Simulation summary

r2SCAN+D3(BJ) predicts that P (P2/m) (-0.5% uniaxial strain along [010]) has a lowest zone-centre optic mode frequency (negative when imaginary) of 160.2 cm⁻¹.

SG4 predicts that AuRhCa2N (P4/mmm) has a lowest zone-centre optic mode frequency (negative when imaginary) of 34.11 cm⁻¹.

PBEsol gives Ge3SnTe4 (I-42m) (on the lattice of Cd3SnTe4) a mean distance to the closest neighbouring atom of 2.855 Å and a ⟨d⟩ from the Ge site to its 4 NNs of 2.830 Å.

r2SCAN+D3(BJ)-ATM predicts that Al2Se5 (I4/m) (+0.5% biaxial strain in the (001) plane) has an atomic volume of 25 Å^3/atom.

r²SCAN gives hcp Ru (P63/mmc) (-2% uniaxial strain along [1-100]) (remark: doubtful) a strain-induced change in total energy of 8.941 meV/atom.

r²SCAN gives Pd2Ba (P6/mmm) (remark: without LO-TO splitting) a maximum zone-center phonon frequency (no LO-TO splitting) of 203 cm⁻¹.

OFR2 gives Nb2Si3C5 (P3m1) a formation energy from the elements of 0.0 eV atom⁻¹.

r²SCAN gives Ba4P2IBr (P2/m) a low-frequency dielectric constant of 13.